We ran optB88-vdW on a freestanding sheet of As (arsenic) [No. 64] (3L) and found that its cleavage energy is 0.5 J/m². When the GaIn2Sb3 (11-20) surface [No. 156] (4.5-Å-thick slab) is calculated with PBEsol, the mean distance to the nearest neighbour is 2.696 Å, the distance between the film's outermost nuclei is 3.031 Å and the shortest distance between two atoms is 2.607 Å. We ran PBEsol+D3(BJ) on the 2H-silicon carbide (10-10) surface [No. 186] (H-terminated 5.4 Å slab) and found that its electron affinity is 1.7 eV. We ran PBE on HfTiSiGe [Pmmm] and found that its density of states within about 0.4 eV of the Fermi level is 0.585 states/eV per atom and its energy of mixing from Ti2SiGe and Hf2SiGe in the Pmmm structure is 30.22 meV/atom.